Calculated properties

Formula; System; Method; Remark; Thermochemical threshold energy at 0 K [eV]
dissociative electron capture by gaseous SnCl2(NH2)2 to give SnCl(NH2)2 + Cl⁻; -; r2SCAN-D4//ωB97X-D3(BJ); not checked against measurements; 0.07
gas-phase dissociative ionization e⁻ + ZrCpBr → ZrBr + Cp⁺ + 2 e⁻; -; r2SCAN-D4//ωB97X-D3(BJ); "not checked against measurements; a ground state's spin is unsure"; 12.96
ReH + H⁺ + 2e⁻ channel in the electron ionization of gas-phase ReH2; -; PBE0-D3(BJ)//ωB97X-D3(BJ); "not checked against measurements; a ground state's spin is unsure"; 16.34
the gas-phase dissociative ionization e⁻ + PtBr3 → PtBr2⁺ + Br + 2 e⁻; -; ωB97M-V//ωB97X-D3(BJ); "not checked against measurements; a ground state's spin is unsure"; 11.55
gas-phase dissociative ionization e⁻ + InMe3(CO) → InMe2(CO) + CH3⁺ + 2 e⁻; -; B2GP-PLYP-D3(BJ)//ωB97X-D3(BJ); not checked against measurements; 12.46
the gas-phase dissociative ionization e⁻ + AlH2(NEtMe2) → AlH2⁺ + NEtMe2 + 2 e⁻; -; PBE0-D3(BJ)//ωB97X-D3(BJ); not checked against measurements; 8.41
the gas-phase dissociative electron attachment e⁻ + C3F3 → CF2C⁻ + CF; parent molecule: trifluoropropargyl radical; PBE0-D3(BJ)//ωB97X-D3(BJ); not checked against measurements; 3.34
gas-phase DEA reaction e⁻ + RhBr → Rh⁻ + Br; -; ωB97M-V//ωB97X-D3(BJ); "not checked against measurements; includes a large, rough spin-orbit shift; an atom's spin-orbit lowering may be too small"; 2.20